Bi2OS2 in P4/nmm; DD-RSH-CAM with spin-orbit coupling; theoretical minimum direct energy gap less the fundamental gap with the dielectric-dependent range-separated hybrid DD-RSH-CAM 0.00 eV
KAcPo2 in P-3m1; DD-RSH-CAM with spin-orbit coupling; theoretical minimum direct energy gap less the fundamental gap with the dielectric-dependent range-separated hybrid DD-RSH-CAM 0.35 eV
Rb2SeCl4 in P4/mmm; DD-RSH-CAM with spin-orbit coupling; theoretical minimum direct energy gap less the fundamental gap with the dielectric-dependent range-separated hybrid DD-RSH-CAM 0.02 eV
lead chloride iodide in Pnma; DD-RSH-CAM with spin-orbit coupling; theoretical minimum direct energy gap less the fundamental gap with the dielectric-dependent range-separated hybrid DD-RSH-CAM 0.04 eV
ZnZrNI3 in Pmmn; DD-RSH-CAM with spin-orbit coupling; theoretical minimum direct energy gap less the fundamental gap with the dielectric-dependent range-separated hybrid DD-RSH-CAM 0.00 eV
sodium indium gallium fluoride (NaIn2GaF6) in Fm-3m; DD-RSH-CAM with spin-orbit coupling; theoretical minimum direct energy gap less the fundamental gap with the dielectric-dependent range-separated hybrid DD-RSH-CAM 0.00 eV
sodium hydrogen selenide in P21/m; DD-RSH-CAM with spin-orbit coupling; theoretical minimum direct energy gap less the fundamental gap with the dielectric-dependent range-separated hybrid DD-RSH-CAM 0.00 eV
calcium gallium tin nitride (CaGaSnN3) in R3m; DD-RSH-CAM with spin-orbit coupling; theoretical minimum direct energy gap less the fundamental gap with the dielectric-dependent range-separated hybrid DD-RSH-CAM 0.24 eV